First-principles data

Q: What does DFT-PBE give for silicon dioxide (SiO2) [I-43m]?
A: The formation enthalpy is -2.78 eV/atom.
In the lab, SiO2 (amorphous, vitreous) shows a formation enthalpy of -903.49 kJ/mol (298 K).